Computed values

According to rev-vdW-DF2, CH2C(CH)CH2* → CH2C(C)CH2* + H* on Ru(10-11) has a transition-state C–H bond length for the bond being broken of 1.45 angstrom, a rigid-slab imaginary frequency at the first-order saddle point, given as a positive number of 673 cm^-1, a net QTAIM charge on the adsorbate in the transition state of -0.72 e and a zero-point vibrational energy correction to the forward reaction barrier of -0.11 eV.
At the rev-vdW-DF2 level, the reaction MoH2Cp2* → MoH2(cyclo[CCHCHCHCH])(Cp)* + H* on Mo(110) precovered with 1.1 (Cp) per nm² (1.75 nm² cell) shows a transition-state C–H bond length for the bond being broken of 1.53 angstrom, a rigid-slab imaginary frequency at the first-order saddle point, given as a positive number of 1122 cm^-1, a net QTAIM charge on the adsorbate in the transition state of -1.69 e and a zero-point vibrational energy correction to the forward reaction barrier of -0.17 eV.
According to rev-vdW-DF2, *CH3C(O)NCH + *O → *CH3C(O)NC + *OH on Rh(111) has a transition-state C–H bond length for the bond being broken of 1.46 angstrom, a TS H···O distance (bond formation) of 1.19 angstrom, a rigid-slab imaginary frequency at the first-order saddle point, given as a positive number of 1438 cm^-1, a net QTAIM charge on the adsorbate in the transition state of -1.04 e and a zero-point vibrational energy correction to the forward reaction barrier of -0.18 eV.